Computed values

K2HfCl6 (space group P21/c); r²SCAN; density: 2.96 g/cm³; energy above competing phases: -99 meV/atom; cohesive energy: 4.03 eV/atom